First-principles data

Ir(111) surface with a 1/4 ML (2×2) oxygen overlayer in fcc hollow sites, O atom (bonded to 2 O) of intact adsorbed O3, at a coverage of 0.98/nm²
functional: r2SCAN+rVV10
remark: at best metastable, as a reacted form is lower
shortest bond length O-O: 1.38 Å
longest bond length O-O: 1.43 Å
height above the adsorbate-free surface's top heavy atom: 1.4 Å

hydroxylated (-111) face of monoclinic-phase HfO2 bearing 2.3 terminal and 2.3 bridging OH groups per square nanometer, O atom (in C6H18HfN3O3; bonded to 2 O) of the adsorbed product of the step O-Hf(NMe2)3* + O3 → O-Hf(NMe2)2(NMeCH2-OOOH)* (earlier: Hf(NMe2)4 binds at O-H and loses NMe2 as HNMe2), at a coverage of 0.76/nm²
functional: r2SCAN+rVV10
remark: the product may have lower forms
shortest bond length O-O: 1.40 Å
longest bond length O-O: 1.49 Å
height above the adsorbate-free surface's top heavy atom: 2.4 Å

hydroxylated α-cristobalite SiO2(101) (single silanols, 4.9 OH/nm²), O atom (in C3H9O3Si; bonded to 2 O) of the adsorbed product of the step O-SiMe3* + O3 → O-SiMe2(OOOMe)* (earlier: SiMe3(NMe2) binds at O-H and loses NMe2 as HNMe2), at a coverage of 0.61/nm²
functional: r2SCAN+rVV10
remark: the product may have lower forms
shortest bond length O-O: 1.43 Å
longest bond length O-O: 1.46 Å
height above the adsorbate-free surface's top heavy atom: 2.3 Å